{"formula": "ZnMg2O3(010) slab", "sg": "#65", "case": "d_slab = 12.7 Å", "xc": "GGA-PBEsol", "surface energy [J/m²]": 0.9}
{"formula": "VPdTe4", "case": "Bi substituting for V in a sheet, 1 in 6", "xc": "HSE", "remark": "doubtful", "work function [eV]": 4.9}
{"formula": "Ga2LaGe2(11-20) slab", "sg": "#164", "case": "d_slab = 8.8 Å", "xc": "GGA-PBEsol", "density of states within about 0.2 eV of the Fermi level [states/eV per atom]": 0.544}
{"formula": "InLa8Mg2", "sg": "#12", "xc": "rMS-RPBEl", "remark": "doubtful: it includes the strain energy of another functional's geometry", "energy of formation [eV per atom]": -0.1}
{"formula": "Ag4CuNiIr", "sg": "#8", "xc": "r²SCAN", "volume [Å³ per atom]": 15}
{"formula": "KRhF6", "sg": "R-3m", "case": "(11-20) surface, 3.8 Å film", "xc": "GGA-PBEsol", "net moment [μB per atom]": 0.2}
{"formula": "β-mercury(II) sulfide", "sg": "#216", "case": "Na incorporated on the Hg sublattice, 1 in every 16 substituted", "xc": "GGA-PBEsol", "calculated gap between filled and empty levels [eV]": 0.000}
{"formula": "Nb3S4", "sg": "P63/m", "xc": "GFN1-xTB (tight binding)", "density of states within about 0.4 eV of the Fermi level [states/eV per atom]": 0.945}
{"formula": "BiSn4Ga2As", "sg": "#82", "xc": "BEEF-vdW", "energy of formation [eV per atom]": 0.0}
{"formula": "ordered Cd0.5Zn0.5Te", "sg": "#122", "xc": "HSE", "volume [Å³ per atom]": 32}
{"formula": "ordered Hf1.5Zr0.5Co(110) slab", "sg": "#26", "case": "d_slab = 11.4 Å", "xc": "HSE", "density of states within about 0.2 eV of the Fermi level [states/eV per atom]": 0.518}
{"formula": "ordered W0.8Mo0.2C", "sg": "#187", "xc": "rSCAN", "density of states within about 0.4 eV of the Fermi level [states/eV per atom]": 0.163}